Simulation summary

Calculations on V3Ru (space group Cmcm) with r2SCAN yield an absorption of a small sphere in water (400 to 700 nm) of 8.8 μm²/μm³ and an absorption of a small sphere in water (700 to 1350 nm) of 3.2 μm²/μm³.
Calculations on PdSnP (space group P21/c) with r2SCAN yield an absorption of a small sphere in water (400 to 700 nm) of 9.8 μm²/μm³ and an absorption of a small sphere in water (700 to 1350 nm) of 3.6 μm²/μm³.
With r2SCAN, we obtain for Y3Co2Sn7 (space group Cmmm) an absorption of a small sphere in water (400 to 700 nm) of 13 μm²/μm³ and an absorption of a small sphere in water (700 to 1350 nm) of 4.9 μm²/μm³.
With r2SCAN, we obtain for YPd14Sb (space group P4/mmm) an absorption of a small sphere in water (400 to 700 nm) of 19 μm²/μm³ and an absorption of a small sphere in water (700 to 1350 nm) of 4.3 μm²/μm³.